First-principles data

compound  space group  case  method  remark  net spin on the atom (in its Voronoi cell) [electrons]
4H-silicon carbide  -  Si vacancy defect paired with O in an interstitial position (v_{Si}–Oᵢ), 4H polytype, charge +1, spin 1/2, on the hexagonal site of Si, about Cs symmetry, nucleus: Si with 4 C at 1.87 to 1.90 Å, 4.57 Å from the atom with the most spin, mean of 2 alike  PBEsol on HSE06 geometries  a lower, rearranged state exists  0.008
silicon  -  substitutional C impurity paired with a substitutional Sb impurity (C_{Si}–Sb_{Si}), charge 0, spin 1/2, about C3v symmetry, nucleus: C with 3 Si at 1.94 Å and 1 Sb at 2.58 Å, part of the defect and with the most spin  r2SCAN on HSE06 geometries  -  0.297
low quartz (silica)  -  N dopant on an O site paired with a N dopant on an O site (N_{O}–N_{O}), charge +1, spin 1/2, about C1 symmetry, nucleus: Si with 3 O at 1.58 to 1.61 Å and 1 N at 1.81 Å, 1.81 Å from the atom with the most spin  r2SCAN on HSE06 geometries  -  0.004
β-silicon nitride  -  C dopant on a Si site (C_{Si}), charge +1, spin 1/2, about Cs symmetry, nucleus: Si with 4 N at 1.73 Å, 1.73 Å from the atom with the most spin  PBEsol on HSE06 geometries  -  0.008
monoclinic HfO2  P21/c  Au on Hf's site, charge 0, spin 1/2, about C1 symmetry, nucleus: Hf with 7 O at 2.04 to 2.25 Å, 3.49 Å from the atom with the most spin  DD-PBE0 on HSE06 geometries  this charge is never the stable one  -0.001